Computed values

A surface Ta atom (bonded to 10 Ta, and to B of the adsorbate; level with the adsorbate-free surface's top heavy atom; Ta-Ta 2.73 to 3.39 Å, Ta-adsorbate B 2.26 Å) beside reacted BCl3 (split into BCl (on Ta) and 2 × Cl (on Ta)) on clean Ta(110) (coverage 0.81 per nm²) was studied in RPBE ΔSCF on r2SCAN+rVV10 geometries (remark: its lab check passed, but had no case like this; other products may be lower), where its core-level Ta 4f7/2 binding energy (from the Fermi level, calibrated to one measured line) equals 21.64 eV and its core-level Ta 4f7/2 binding-energy shift (relative to the substrate's own line) equals 0.08 eV.